First-principles data

[r2SCAN+SOC] Pd₂SrSb (space group Pnma), (100) slab, 3.9 Å thick film (remark: doubtful: it includes the strain energy of another functional's geometry): surface formation energy = 0.91 J/m^2